Calculated properties

Within GGA-PBE, LiAgO in I4/mmm is found to have a net moment of 0.00 μB per atom.
Within GGA-PBE, BaGd2ZnS5 in I4/mcm is found to have a net moment of 0.00 μB per atom.
TiZn3Ga2 in P4/mmm was studied in r2SCAN meta-GGA, where its net moment equals 0.00 μB per atom.
Within HSE06 hybrid DFT, BaYCuMnO5 in P4/nmm is found to have a net moment of 0.00 μB per atom.